DFT results

1. F segregated at the Σ9 (221)[1-10] symmetric tilt grain boundary in fcc Cu, one solute per 0.77 nm² of boundary area: RPBE (remark: only its sign in r2SCAN was checked against measurements) Δ(2γ_int) per solute atom in the Rice-Wang model, solute at its most stable site on either fracture surface (negative = embrittling) -1.95 eV
2. interstitial carbon at the commensurate Ru(0001)/NiAl(110) interface, area per solute 0.93 nm², surface cell ratio 8:15, relative rotation 30°, residual Ru strain -0.2% / -2.2%: DFT (PBEsol) (remark: the same calculation in r2SCAN missed its lab check; an idealized interface, with no sites tried inside the Ru; the conductor would break within itself first) free-surface minus interface segregation energy per solute atom (Rice-Wang, negative = embrittling), with the solute on the Ru fracture surface -0.34 eV
3. W at the symmetric [1-210] tilt grain boundary with (10-11) boundary plane in hcp Ru, one solute per 0.66 nm² of boundary area: RPBE (remark: only its sign in r2SCAN was checked against measurements) Rice-Wang strengthening energy per solute atom (positive = strengthening, negative = embrittling), solute left at its as-cleaved site 0.52 eV
4. interfacial W in Mo(110)/bcc Ta(110) matched in a coincidence cell, area per solute 0.63 nm², surface cell ratio 9:8, relative rotation 19.5°, residual Ta strain 1.1% / 1.1%: DFT (PBEsol) (remark: the same calculation in r2SCAN missed its lab check; an idealized interface, with no sites tried inside the Ta; an atom of the conductor has entered the other material) free-surface minus interface segregation energy per solute atom (Rice-Wang, negative = embrittling), with the solute on the Ta fracture surface 2.03 eV
5. C at the bcc Mo Σ17 (530)[001] symmetric tilt grain boundary, one solute per 0.87 nm² of boundary area: DFT (PBEsol) (remark: only its sign in r2SCAN was checked against measurements) Δ(2γ_int) per solute atom in the Rice-Wang model, solute at its most stable site on either fracture surface (negative = embrittling) -0.26 eV
6. Ru at the Cu(111)/TiN(111) coincidence interface with N-terminated TiN, 1 solute per 0.66 nm², 4:3 surface unit cell match, twist angle 30°, TiN strain -2.4% and -2.4%: DFT (PBEsol) (remark: the same calculation in r2SCAN missed its lab check; an idealized interface, with no sites tried inside the TiN; the two sides sheared, so it depends on the coverage) Rice-Wang embrittlement energy per solute atom, signed negative for embrittlers and positive for cohesion enhancers, solute ending up on the TiN fracture surface -0.55 eV
7. boron interstitial solute in the (103)[010] symmetric tilt grain boundary of MoSi2 with the C11b structure, one solute per 0.99 nm² of boundary area: r2SCAN meta-GGA (remark: not checked against measurements) Rice-Wang strengthening energy per solute atom (positive = strengthening, negative = embrittling), solute left at its as-cleaved site -1.67 eV, work of separation with solute minus that without, per area (solute not moved to another surface site after cleavage) -0.27 J m-2, free surface segregation energy of an interstitial solute relative to bulk MoSi2, solute left in place on cleaving (< 0 when bound) -2.57 eV
8. interstitial H at the metastable form of the Σ5 (310)[001] symmetric tilt grain boundary in θ-CuAl2, one solute atom per 0.91 nm²: r2SCAN meta-GGA (remark: not checked against measurements; a lower structure may exist) Rice-Wang strengthening energy per solute atom (positive = strengthening, negative = embrittling), solute left at its as-cleaved site -0.04 eV, work of separation with solute minus that without, per area (solute not moved to another surface site after cleavage) -0.01 J m-2, free surface segregation energy of an interstitial solute relative to bulk CuAl2, solute left in place on cleaving (< 0 when bound) -0.31 eV
9. Ga segregated at the Σ9 (221)[1-10] symmetric tilt grain boundary in fcc Ag, one solute per 0.76 nm² of boundary area: DFT (PBEsol) (remark: only its sign in r2SCAN was checked against measurements) Δ(2γ_int) per solute atom in the Rice-Wang model, solute at its most stable site on either fracture surface (negative = embrittling) 0.05 eV
10. P at the Rh(111)/TiN(111) coincidence interface with N-terminated TiN, 1 solute per 1.00 nm², 16:13 surface unit cell match, twist angle 13.9°, TiN strain -0.4% and -0.4%: RPBE (remark: the same calculation in r2SCAN missed its lab check; an idealized interface, with no sites tried inside the TiN) free-surface minus interface segregation energy per solute atom (Rice-Wang, negative = embrittling), with the solute on the Rh fracture surface -0.70 eV
11. B in an interstitial position at the (131) twin GB of C54 TiSi2, boundary solute density of one atom per 0.73 nm², a, b and c assigned from shortest to longest axis: RPBE (remark: not checked against measurements) Δ(2γ_int) per solute atom in the Rice-Wang model, solute at its most stable site on either fracture surface (negative = embrittling) -0.40 eV
12. interstitial H at the metastable form of the coincidence interface of C54 TiSi2(001) with N-terminated TiN(111), one solute atom in 1.38 nm², cells matched 7:19 at the surfaces, in-plane twist 4.2°, TiN strains -3.1% and -3.6%, abc setting ordered shortest to longest: RPBE (remark: the same calculation in r2SCAN missed its lab check; an idealized interface, with no sites tried inside the TiN; the clean interface may be only metastable; the fracture surfaces are metastable; the host has moments that may be an artifact; the conductor would break within itself first) Rice-Wang embrittlement energy per solute atom, signed negative for embrittlers and positive for cohesion enhancers, solute ending up on the TiSi2 fracture surface -0.99 eV
13. Cl at the coincidence interface of Ru(0001) with Al-terminated α-Al2O3(0001), one solute atom per 0.76 nm², matched at 3:1 surface cells, rotated by 30°, Al2O3 strained by -1.6% and -1.6%: DFT (PBEsol) (remark: the same calculation in r2SCAN missed its lab check; an idealized interface, with no sites tried inside the Al2O3; the cell's two interfaces act on each other across the thin layer; a lower structure may exist) free-surface minus interface segregation energy per solute atom (Rice-Wang, negative = embrittling), with the solute on the Ru fracture surface -4.34 eV
14. Hf impurity at the coincidence interface of (111)-oriented Cu and (0001)-oriented Ru, area per solute 0.72 nm², surface cell ratio 13:12, relative rotation 16.1°, residual Ru strain -2.7% / -2.7%: RPBE (remark: the same calculation in r2SCAN missed its lab check; an idealized interface, with no sites tried inside the Ru; the conductor would break within itself first) free-surface minus interface segregation energy per solute atom (Rice-Wang, negative = embrittling), with the solute on the Ru fracture surface 0.34 eV
15. O interstitial solute at the Sigma 3 (112) symmetric tilt grain boundary with [1-10] tilt axis in CsCl-type RhAl, one solute per 0.87 nm² of boundary area: RPBE (remark: not checked against measurements) Δ(2γ_int) per solute atom in the Rice-Wang model, solute at its most stable site on either fracture surface (negative = embrittling) -1.63 eV
16. Cl substituting for Si at the (101) twin boundary in MnP-type NiSi, one solute atom per 1.01 nm²: RPBE (remark: not checked against measurements; the fracture surfaces are metastable) Δ(2γ_int) per solute atom in the Rice-Wang model, solute at its most stable site on either fracture surface (negative = embrittling) -3.29 eV
17. Cl-doped Rh Σ5 (310)[001] symmetric tilt grain boundary (fcc), one solute per 0.91 nm² of boundary area: RPBE (remark: only its sign in r2SCAN was checked against measurements) Rice-Wang strengthening energy per solute atom (positive = strengthening, negative = embrittling), solute left at its as-cleaved site -3.65 eV
18. Ta substituting for Si at the Σ11 (113)[1-10] symmetric tilt grain boundary in fluorite CoSi2, one solute atom per 0.94 nm²: DFT (PBEsol) (remark: not checked against measurements; the fracture surfaces are metastable) Δ(2γ_int) per solute atom in the Rice-Wang model, solute at its most stable site on either fracture surface (negative = embrittling) 0.01 eV
19. interstitial oxygen at the commensurate Ru(0001)/Al3Sc(111) interface, area per solute 0.87 nm², surface cell ratio 3:13, relative rotation 16.1°, residual Ru strain 2.7% / 2.7%: r2SCAN meta-GGA (remark: this method missed its lab check; an idealized interface, with no sites tried inside the Ru; the conductor would break within itself first) free-surface minus interface segregation energy per solute atom (Rice-Wang, negative = embrittling), with the solute on the Ru fracture surface 0.40 eV, work of separation with solute minus that without, per area (solute on the Ru side of the fracture) 0.07 J m-2
20. Al-substituting Cl at the [001] symmetric tilt Σ5 (210) grain boundary in CsCl-type RuAl, one solute per 1.19 nm² of boundary area: r2SCAN meta-GGA (remark: not checked against measurements; the host has moments that may be an artifact) Rice-Wang strengthening energy per solute atom (positive = strengthening, negative = embrittling), solute left at its as-cleaved site -2.13 eV, work of separation with solute minus that without, per area (solute not moved to another surface site after cleavage) -0.29 J m-2, energy to transfer the solute from a substitutional site in bulk RuAl to the free-surface site where cleavage leaves it -3.27 eV
21. interstitial B at the coincidence interface of B20 CoSi(001) with Ti-terminated TiN(111), 1 solute per 1.15 nm², 6:15 surface unit cell match, twist angle 0°, TiN strain 1.5% and -2.4%: RPBE (remark: the same calculation in r2SCAN missed its lab check; an idealized interface, with no sites tried inside the TiN; the interface was relaxed in a higher electronic state; the conductor would break within itself first) Rice-Wang embrittlement energy per solute atom, signed negative for embrittlers and positive for cohesion enhancers, solute ending up on the TiN fracture surface 0.68 eV
22. S substituting for Co at the coincidence interface of Si-terminated CoSi2(111) with Ta-terminated WC-type TaN(0001), 1 solute per 0.86 nm², 7:12 surface unit cell match, twist angle 10.9°, TaN strain -2.2% and -2.2%: r2SCAN meta-GGA (remark: this method missed its lab check; an idealized interface, with no sites tried inside the TaN; the conductor would break within itself first) Rice-Wang embrittlement energy per solute atom, signed negative for embrittlers and positive for cohesion enhancers, solute ending up on the TaN fracture surface -4.27 eV, change in interfacial work of separation ΔW_sep per area, solute on the TaN side after fracture -0.80 J m-2
23. Al in the symmetric tilt Σ3(111)/[1-10] GB of fcc Ir, one solute per 0.77 nm² of boundary area: DFT (PBEsol) (remark: only its sign in r2SCAN was checked against measurements) Rice-Wang strengthening energy per solute atom (positive = strengthening, negative = embrittling), solute left at its as-cleaved site -0.26 eV
24. vanadium at the coincidence-lattice interface of copper (111) with the (0001) face of β-phase Si3N4, 1 solute per 0.50 nm², 9:1 surface unit cell match, twist angle 0°, Si3N4 strain -0.3% and -0.3%: DFT (PBEsol) (remark: the same calculation in r2SCAN missed its lab check; an idealized interface, with no sites tried inside the Si3N4; the fracture surfaces are metastable; the conductor would break within itself first) free-surface minus interface segregation energy per solute atom (Rice-Wang, negative = embrittling), with the solute on the Cu fracture surface 0.76 eV
25. ruthenium substituting for nickel at the Σ9 (221)[1-10] symmetric tilt grain boundary in CsCl-type NiAl, one solute per 0.74 nm² of boundary area: RPBE (remark: not checked against measurements; the cut leaves faces that lie above the crystal's plain ones) Δ(2γ_int) per solute atom in the Rice-Wang model, solute at its most stable site on either fracture surface (negative = embrittling) -0.08 eV
26. interstitial N at the metastable form of the coincidence interface of Al-terminated θ-CuAl2(001) with Ta-terminated WC-type TaN(0001), 1 solute per 1.08 nm², 3:15 surface unit cell match, twist angle 15°, TaN strain 0.1% and -3.7%: RPBE (remark: the same calculation in r2SCAN missed its lab check; an idealized interface, with no sites tried inside the TaN; the clean interface may be only metastable; the conductor would break within itself first; the fracture surfaces are metastable) Rice-Wang embrittlement energy per solute atom, signed negative for embrittlers and positive for cohesion enhancers, solute ending up on the CuAl2 fracture surface 0.34 eV
27. H at the coincidence interface of Mo(110) with N-terminated WC-type TaN(0001), one solute atom per 1.05 nm², matched at 15:14 surface cells, rotated by 0.4°, TaN strained by 1.4% and -0.7%: DFT (PBEsol) (remark: the same calculation in r2SCAN missed its lab check; an idealized interface, with no sites tried inside the TaN; the fracture surfaces are metastable) free-surface minus interface segregation energy per solute atom (Rice-Wang, negative = embrittling), with the solute on the Mo fracture surface -0.56 eV
28. interfacial Ti at coincident Ru(0001)/TiN(001), 1 solute per 1.01 nm², 16:11 surface unit cell match, twist angle 4.3°, TiN strain 3.1% and -0.2%: RPBE (remark: the same calculation in r2SCAN missed its lab check; an idealized interface, with no sites tried inside the TiN) Rice-Wang embrittlement energy per solute atom, signed negative for embrittlers and positive for cohesion enhancers, solute ending up on the TiN fracture surface 3.56 eV
29. interstitial C at the coincidence interface of Al3Sc(111) with O-terminated α-quartz SiO2(0001), 1 solute per 0.87 nm², 3:4 surface unit cell match, twist angle 30°, SiO2 strain 1.7% and 1.7%: DFT (PBEsol) (remark: the same calculation in r2SCAN missed its lab check; an idealized interface, with no sites tried inside the SiO2; the partner has distorted; a lower structure may exist; the fracture surfaces are metastable; the conductor would break within itself first; the bare oxygen-rich face may have a lower form) Rice-Wang embrittlement energy per solute atom, signed negative for embrittlers and positive for cohesion enhancers, solute ending up on the Al3Sc fracture surface 0.04 eV
30. substitutional Si on Al sites at the RhAl(110)/O-terminated α-quartz SiO2(0001) coincidence interface, 1 solute per 1.25 nm², 10:6 surface unit cell match, twist angle 0°, SiO2 strain 0.9% and -1.1%: RPBE (remark: the same calculation in r2SCAN missed its lab check; an idealized interface, with no sites tried inside the SiO2; the partner has distorted; the conductor would break within itself first; the fracture surfaces are metastable; the bare oxygen-rich face may have a lower form) Rice-Wang embrittlement energy per solute atom, signed negative for embrittlers and positive for cohesion enhancers, solute ending up on the RhAl fracture surface -1.25 eV
31. nitrogen interstitial solute in the (114)[1-10] symmetric tilt grain boundary of WSi2 with the C11b structure, one solute per 0.82 nm² of boundary area: r2SCAN meta-GGA (remark: not checked against measurements) Δ(2γ_int) per solute atom in the Rice-Wang model, solute at its most stable site on either fracture surface (negative = embrittling) -1.63 eV, W_sep(segregated) − W_sep(clean), solute at the lowest-energy site on either fracture surface -0.32 J m-2, free surface segregation energy E_seg (bulk WSi2 interstitial reference, solute in its lowest-energy site on either fracture surface, exothermic negative) -4.26 eV
32. phosphorus at the coincidence-lattice interface of molybdenum (110) with the (0001) face of β-phase Si3N4, 1 solute per 1.05 nm², 15:2 surface unit cell match, twist angle 19.5°, Si3N4 strain 3.6% and 1.5%: RPBE (remark: the same calculation in r2SCAN missed its lab check; an idealized interface, with no sites tried inside the Si3N4; the fracture surfaces are metastable; includes a transfer of charge that parted faces wouldn't have) Rice-Wang embrittlement energy per solute atom, signed negative for embrittlers and positive for cohesion enhancers, solute ending up on the Si3N4 fracture surface 0.55 eV